Simulation summary

Crystal & Symmetry & System & Method & Remark & Highest-frequency Γ mode without LO–TO splitting [cm⁻¹] \\
\hline
tetragonal LiCuIn2Se4 & No. 82 & - & GGA-PBE & without LO-TO splitting & 337 \\
cubic LiAg & No. 221 & on the lattice of ScAg & GGA-PBEsol & without LO-TO splitting & 227 \\